Compound; Symmetry; Case; Theory; Result
tetragonal SrGeP; P4/nmm; -; OFR2; DOS within ~0.2 eV of EF 0.299 states/eV per atom
rhombohedral CaIn2SnO6; R3; at 12 GPa; DFT (r2SCAN); lowest zone-centre optic mode frequency (negative when imaginary) 143.5 1/cm
trigonal K3HCl2; P-3m1; -1.5% uniaxial strain along [11-20]; DFT (LDA); calculated min. direct gap 3.872 eV
monoclinic InGaAl2P3Sb; Cm; -; DFT (r2SCAN); enthalpy of formation -0.47 eV per atom
Sc2IrCo; Fm-3m; -; PBEsol+SOC; magnetic moment 0.06 μB per atom
In2MnSnS4; I-42m; -; hybrid DFT (HSE06); calculated bandgap energy 0.72 eV
BaBe2P2; P-3m1; -; DFT (r2SCAN); atomic volume 18.9 Å3/atom
monoclinic BaCrSO; P21/m; -; DFT (PBEsol); "DOS within ~0.4 eV of EF 0.656 states/eV per atom; frequency of the highest optical mode at Γ in the computed cell 646.2 1/cm; largest local spin magnetic moment μ_spin 2.192 μB"